Simulation summary

Within r2SCAN meta-GGA, VMnGa2 [F-43m] (on the lattice of VMnAl2) (remark: doubtful) is found to have a maximum local spin moment of 2.779 Bohr magnetons.
In₂Al₃As₅ [I-4m2] was studied in GGA-PBEsol, where its lowest q = 0 optical phonon frequency ν_opt (minus sign if imaginary) equals 46.70 cm^-1.